Calculated properties

| Crystal | Symmetry | Theory | Remark | Result |
|---|---|---|---|---|
| Ba2WS5 | I4mm | r2SCAN+SOC | The undoped crystal's own electrons and holes change the coefficient by 10 μV/K or more up to 10¹⁸ per cm³ at 600 K and up to 10¹⁹ at 900 K, and the second set's often at heavier doping and lower temperature too. Those values hang on the gap, and on giving electrons and holes the same relaxation time. r2SCAN usually makes a gap too narrow. HSE06 gives these bands a gap of 1.20 eV | intrinsic Seebeck coefficient along the a axis at 600 K 35 μV K⁻¹; intrinsic Seebeck coefficient along the a axis at 900 K 23 μV K⁻¹; thermopower S (undoped, c direction, 600 K) -151 μV K⁻¹; thermopower S (undoped, c direction, 900 K) -137 μV K⁻¹ |
| BiRhSe | P2_13 | r2SCAN+SOC | The undoped crystal's own electrons and holes change the coefficient by 10 μV/K or more up to 10¹⁸ per cm³ at 300 K, up to 10¹⁹ at 600 K and up to 10²⁰ at 900 K, and the second set's often at heavier doping and lower temperature too. Those values hang on the gap, and on giving electrons and holes the same relaxation time. r2SCAN usually makes a gap too narrow. HSE06 gives these bands a gap of 0.54 eV | Seebeck coefficient at zero doping and T = 300 K 236 μV K⁻¹; Seebeck coefficient at zero doping and T = 600 K 109 μV K⁻¹; Seebeck coefficient at zero doping and T = 900 K 47 μV K⁻¹ |